Within DFT-r2SCAN, PuSn3 in Pm-3m is found to have an electrons per atom (filled shells, Sn 5p) of 2.3 and a band centre from the Fermi level (filled shells, Sn 5p) of -3.01 eV.
SrPt2GeSi in P4/nmm was studied in DFT-r2SCAN, where its electrons per atom (filled shells, Si 3p) equals 3.0 and its band centre from the Fermi level (filled shells, Si 3p) equals -3.71 eV.
Within r2SCAN+rVV10, ZrGeTe3Se in Cmc21 is found to have an electrons per atom (filled shells, Zr 4d) of 3.0, a band centre from the valence band top (filled shells, Zr 4d) of -2.60 eV, an electrons per atom (filled shells, Ge 4s) of 1.6, a band centre from the valence band top (filled shells, Ge 4s) of -8.26 eV, an electrons per atom (filled shells, Ge 4p) of 2.4 and an electrons per atom (filled shells, Te 5s) of 1.8.
Ba6In2Ga in P42/mnm was studied in DFT-r2SCAN, where its electrons per atom (filled shells, Ga 4s) equals 1.7, its band centre from the Fermi level (filled shells, Ga 4s) equals -5.58 eV, its electrons per atom (filled shells, Ga 4p) equals 3.1 and its band centre from the Fermi level (filled shells, Ga 4p) equals -0.88 eV.
Within DFT-r2SCAN, Ca3Mg2Cu7 in R-3m is found to have an electrons per atom (filled shells, Cu 3d) of 9.8 and a band centre from the Fermi level (filled shells, Cu 3d) of -3.02 eV.
VMoMn4 in C2 was studied in DFT-r2SCAN, where its electrons per atom (filled shells, V 3d) equals 3.9, its band centre from the Fermi level (filled shells, V 3d) equals -1.54 eV, its electrons per atom (filled shells, Mo 4d) equals 5.5, its band centre from the Fermi level (filled shells, Mo 4d) equals -2.05 eV, its electrons per atom (filled shells, Mn 3d) equals 5.7 and its band centre from the Fermi level (filled shells, Mn 3d) equals -2.88 eV.
Y3Ir2In in P4/mmm was studied in DFT-r2SCAN, where its electrons per atom (filled shells, Y 4d) equals 2.1, its band centre from the Fermi level (filled shells, Y 4d) equals -2.75 eV, its electrons per atom (filled shells, Ir 5d) equals 8.1, its band centre from the Fermi level (filled shells, Ir 5d) equals -2.75 eV, its electrons per atom (filled shells, In 5s) equals 1.2 and its band centre from the Fermi level (filled shells, In 5s) equals -5.61 eV.
Within r2SCAN+rVV10, C4H7I2NS2 in Cc is found to have an electrons per atom (filled shells, C 2p) of 2.8, a band centre from the valence band top (filled shells, C 2p) of -5.53 eV, an electrons per atom (filled shells, H 1s) of 0.7, a band centre from the valence band top (filled shells, H 1s) of -5.55 eV, an electrons per atom (filled shells, N 2p) of 3.0 and a band centre from the valence band top (filled shells, N 2p) of -5.50 eV.